S adatom on the Al-terminated Al3Ta(110) surface, 1.4 S/nm², most stable site / rev-vdW-DF2 (remark: this method missed its lab check on pure metals) / adsorption energy (S taken from gaseous H2S minus H2, negative if exothermic) -1.94 eV
S adsorbed on Pt(111), 2.1 S/nm², most stable site / r2SCAN+rVV10 on rescaled rev-vdW-DF2 geometries (remark: the same calculation in rev-vdW-DF2 missed its lab check on pure metals) / adsorption energy (S taken from gaseous H2S minus H2, negative if exothermic) -2.16 eV
atomic O on the W(100) surface, 1.2 O atoms/nm², most stable site / r2SCAN+rVV10 on rescaled rev-vdW-DF2 geometries (remark: the same calculation in rev-vdW-DF2 missed its lab check on pure metals) / adsorption energy (O taken from gaseous H2O minus H2, negative if exothermic) -1.86 eV
one Kr atom on free-standing monolayer h-BN with a 13-atom hole (the three rings about one B) whose 9 rim atoms each carry one H / HSE06-D3(BJ) on r2SCAN+rVV10 geometries (remark: r2SCAN+rVV10 missed its lab check on the few such cases measured) / adsorption energy (in its physisorption well, negative if bound) -0.183 eV
adsorbed Cl atom on Ti5Si3(0001) with mixed Si–Ti termination, 2.1 Cl/nm², most stable site / rev-vdW-DF2 (remark: this method missed its lab check on pure metals) / adsorption energy (Cl taken from gaseous HCl minus ½ H2, negative if exothermic) -2.83 eV
one O2 molecule on free-standing monolayer h-BN with a triangular nine-atom hole (six B and three N) whose 9 rim atoms each carry one H / RPBE-D3(0) on r2SCAN+rVV10 geometries (remark: r2SCAN+rVV10 missed its lab check on the few such cases measured) / adsorption energy (in its physisorption well, negative if bound) -0.135 eV
C adatom on the Al-terminated NiAl(100) surface, 1.5 C/nm², most stable site / RPBE on rescaled rev-vdW-DF2 geometries (remark: the same calculation in rev-vdW-DF2 missed its lab check on pure metals; the clean slab may be magnetic) / adsorption energy (C taken from gaseous CH4 minus 2 H2, negative if exothermic) 1.45 eV
adsorbed O atom on RhAl(110) with mixed Al–Rh termination, 1.3 O/nm², most stable site / RPBE on rescaled rev-vdW-DF2 geometries (remark: the same calculation in rev-vdW-DF2 missed its lab check on pure metals) / adsorption energy (O taken from gaseous H2O minus H2, negative if exothermic) -0.28 eV